Computed values

- WMoS2Te2 in Pm, two-dimensional (2D) nanosheet, 2 layers: optB86b-vdW (remark: doubtful) work function 4.3 eV